When hexagonal CdRbSb [No. 194] is calculated with r²SCAN, the enthalpy of formation is -0.52 eV/atom. We ran r²SCAN on Ga2GeS5 [C2] and found that its enthalpy of formation is -0.62 eV/atom.